Calculated properties

A neutral native tin interstitial (Sn(i)) in Cu6SnO8 (space group Fm-3m, #225) (30-site supercell) was studied in BEEF-vdW, where its density of states within about 0.4 eV of the Fermi level equals 0.485 states/eV per atom.